We ran rev-vdW-DF2 on Ag_Cu in CuAl₂(001) (θ phase, Al-terminated, site depth 1.0 Å) and found that its height of Ag above the clean surface's top atoms is -0.61 Å, its displacement of Ag from the lattice site is 0.36 Å, its distance from Ag to the nearest Al is 2.59 Å, its distance from Ag to the nearest Cu is 2.75 Å, its Bader charge of Ag is -1.81 e and its largest displacement of a host atom is 0.25 Å.
When a single Ag dopant replacing a host atom 4.1 Å under the Cu(111) surface is calculated with rev-vdW-DF2, the height of Ag above the clean surface's top atoms is -4.10 Å, the displacement of Ag from the lattice site is 0.05 Å, the distance from Ag to the nearest Cu is 2.59 Å, the Bader charge of Ag is -0.18 e and the largest displacement of a host atom is 0.12 Å.
When a single Ag dopant replacing a host atom 3.8 Å under the Ir(100) surface is calculated with rev-vdW-DF2 (remark: the real surface reconstructs, unlike this one), the height of Ag above the clean surface's top atoms is -3.75 Å, the displacement of Ag from the lattice site is 0.02 Å, the distance from Ag to the nearest Ir is 2.77 Å, the Bader charge of Ag is 0.13 e and the largest displacement of a host atom is 0.05 Å.
When the Al₃Ta(110) slab with one Ag atom substituted at the Ta site 1.3 Å below its Al-terminated surface (off-site relaxation of Ag) is calculated with rev-vdW-DF2, the height of Ag above the clean surface's top atoms is 0.08 Å, the displacement of Ag from the lattice site is 1.34 Å, the distance from Ag to the nearest Al is 2.66 Å, the Bader charge of Ag is -1.02 e and the largest displacement of a host atom is 0.22 Å.
We ran rev-vdW-DF2 on silver incorporated at one Si lattice site 1.5 Å beneath the IrSi(011) surface (Si-terminated) (crystal axes b, a, c in order of increasing length) (remark: metastable, as the impurity lies lower away from the site) and found that its height of Ag above the clean surface's top atoms is -1.64 Å, its displacement of Ag from the lattice site is 0.34 Å, its distance from Ag to the nearest Si is 2.63 Å, its distance from Ag to the nearest Ir is 2.63 Å, its Bader charge of Ag is 0.01 e and its largest displacement of a host atom is 0.44 Å.
When one silver atom incorporated on the aluminum sublattice of Al₃Sc at 2.5 Å below the Al/Sc-terminated (111) face is calculated with rev-vdW-DF2, the height of Ag above the clean surface's top atoms is -2.51 Å, the displacement of Ag from the lattice site is 0.04 Å, the distance from Ag to the nearest Al is 2.85 Å, the distance from Ag to the nearest Sc is 2.93 Å, the Bader charge of Ag is -1.21 e and the largest displacement of a host atom is 0.13 Å.